Compound; Space group; Case; Theory; Remark; Result
In2TeS4; C2/m; -2.25% biaxial strain in the (001) plane, other dimensions held; r2SCAN+D3(BJ); -; "strain energy per atom 5.405 meV atom⁻¹; half-trace of the in-plane stress tensor (compression negative) -1.594 GPa"
MgCdZnS3; P3m1; -3.6% biaxial strain in the (0001) plane, other dimensions held; r²SCAN; -; "strain energy per atom 29.43 meV atom⁻¹; half-trace of the in-plane stress tensor (compression negative) -6.080 GPa"
BiNbO4; C2/c; -1% biaxial strain in the (001) plane; MACE-MPA-0 (machine-learned potential); -; "strain energy per atom 1.392 meV atom⁻¹; half-trace of the in-plane stress tensor (compression negative) -1.675 GPa"
rock-salt SrO; -; +2.25% uniaxial strain along [001], other dimensions held; GGA-PBEsol; -; "strain energy per atom 4.313 meV atom⁻¹; uniaxial tensile stress (negative in compression) 3.585 GPa"
CdZn3Te4; P-4m2; +1.6% biaxial strain in the (001) plane; PBEsol+U; -; "strain energy per atom 2.414 meV atom⁻¹; half-trace of the in-plane stress tensor (compression negative) 0.877 GPa"
Cd4HgSSe4; R3m; -0.8% biaxial strain in the (0001) plane; SOGGA; -; "strain energy per atom 1.125 meV atom⁻¹; half-trace of the in-plane stress tensor (compression negative) -0.700 GPa"
H3SBr; R3m; -1.5% uniaxial strain along [1-100]; PBEsol+D4; -; "strain energy per atom 0.231 meV atom⁻¹; uniaxial tensile stress (negative in compression) -0.339 GPa"
InSn; P4/mmm; -1% uniaxial strain along [100]; r²SCAN; doubtful: the k-mesh, or the interpolation on it, may be too coarse; "strain energy per atom 0.691 meV atom⁻¹; uniaxial tensile stress (negative in compression) -0.791 GPa"
MgTe; F-43m; +1% uniaxial strain along [001]; LAK; -; "strain energy per atom 0.279 meV atom⁻¹; uniaxial tensile stress (negative in compression) 0.264 GPa"
InS; R-3m; +1.5% shear strain between [11-20] and [0001]; DFT-LDA; -; "strain energy per atom 0.239 meV atom⁻¹; σ_shear 0.198 GPa"
LaAuO2; R-3m; +1.5% biaxial strain in the (0001) plane, other dimensions held; r²SCAN; -; "strain energy per atom 5.802 meV atom⁻¹; half-trace of the in-plane stress tensor (compression negative) 3.092 GPa"
Sn4Se3Te; R-3m; -0.75% biaxial strain in the (0001) plane; GGA-PBEsol; -; "strain energy per atom 0.734 meV atom⁻¹; half-trace of the in-plane stress tensor (compression negative) -0.574 GPa"
Cs2SrF4; I4/mmm; -1% biaxial strain in the (001) plane; r²SCAN; -; "strain energy per atom 1.151 meV atom⁻¹; half-trace of the in-plane stress tensor (compression negative) -0.790 GPa"
calcium ferrite-type SrIn2O4; -; -0.8% biaxial strain in the (001) plane; GGA-PBEsol; -; "strain energy per atom 1.310 meV atom⁻¹; half-trace of the in-plane stress tensor (compression negative) -2.004 GPa"
Al3As2Sb; Imm2; +1.5% biaxial strain in the (010) plane; GGA-PBEsol; -; "strain energy per atom 4.477 meV atom⁻¹; half-trace of the in-plane stress tensor (compression negative) 1.932 GPa"
Pb3SnSeTe3; P4/mmm; +3% biaxial strain in the (001) plane; SCAN; -; "strain energy per atom 21.17 meV atom⁻¹; half-trace of the in-plane stress tensor (compression negative) 3.175 GPa"
hexagonal-diamond Ge; -; -3% uniaxial strain along [1-100]; GGA-PBEsol; -; "strain energy per atom 8.386 meV atom⁻¹; uniaxial tensile stress (negative in compression) -3.918 GPa"
half-Heusler TaRhSn; -; +4.5% biaxial strain in the (001) plane; r²SCAN; -; "strain energy per atom 62.48 meV atom⁻¹; half-trace of the in-plane stress tensor (compression negative) 11.06 GPa"
SrSnO3; Cmcm; +1.6% uniaxial strain along [100]; GGA-PBEsol; -; "strain energy per atom 2.983 meV atom⁻¹; uniaxial tensile stress (negative in compression) 4.506 GPa"
CdHg2Zn2Se5; R3m; +1.2% biaxial strain in the (0001) plane; Stillinger-Weber (force field); -; "strain energy per atom 2.541 meV atom⁻¹; half-trace of the in-plane stress tensor (compression negative) 1.320 GPa"
1T-HfS2; -; +2.4% shear strain between [1-100] and [11-20]; r2SCAN+rVV10; -; "strain energy per atom 2.522 meV atom⁻¹; σ_shear 1.509 GPa"
MgZnSe2; R-3m; +1% biaxial strain in the (0001) plane; r²SCAN; -; "strain energy per atom 1.780 meV atom⁻¹; half-trace of the in-plane stress tensor (compression negative) 1.501 GPa"
LiAuH2; R-3m; +3% uniaxial strain along [0001]; optB88-vdW; -; "strain energy per atom 2.780 meV atom⁻¹; uniaxial tensile stress (negative in compression) 2.709 GPa"
Ga3AlPAs3; R3m; +2.4% biaxial strain in the (11-20) plane; GFN1-xTB (tight binding); -; "strain energy per atom 9.654 meV atom⁻¹; half-trace of the in-plane stress tensor (compression negative) 2.745 GPa"
15R-SiC; -; +1.6% biaxial strain in the (11-20) plane, other dimensions held; non-SCC DFTB (tight binding); -; "strain energy per atom 7.891 meV atom⁻¹; half-trace of the in-plane stress tensor (compression negative) 6.897 GPa"
Na2Pb2S3; C2/m; +0.75% uniaxial strain along [001]; r²SCAN; -; "strain energy per atom 0.146 meV atom⁻¹; uniaxial tensile stress (negative in compression) 0.220 GPa"
Sc3Co2Ga; P4/mmm; -3.6% uniaxial strain along [001]; GGA-PBEsol; doubtful; strain energy per atom 6.542 meV atom⁻¹
CrGe; P213; +1% biaxial strain in the (001) plane; HISS; doubtful; "strain energy per atom 0.684 meV atom⁻¹; half-trace of the in-plane stress tensor (compression negative) 0.578 GPa"
InAl3Ga2N6; Cm; +3% biaxial strain in the (001) plane; PET-OMAD-S+D3(BJ) (machine-learned potential); -; "strain energy per atom 23.70 meV atom⁻¹; half-trace of the in-plane stress tensor (compression negative) 10.68 GPa"
rhombohedral LaCuO3; -; -1.2% uniaxial strain along [0001]; PET-OMat-S (machine-learned potential); -; "strain energy per atom 1.020 meV atom⁻¹; uniaxial tensile stress (negative in compression) -2.322 GPa"
B4PAsSb2; I-42m; +3% biaxial strain in the (001) plane; TM; -; "strain energy per atom 20.63 meV atom⁻¹; half-trace of the in-plane stress tensor (compression negative) 7.091 GPa"
In2Al2NP3; Pmm2; -1.5% uniaxial strain along [010]; r2SCAN+SOC; -; "strain energy per atom 1.994 meV atom⁻¹; uniaxial tensile stress (negative in compression) -2.153 GPa"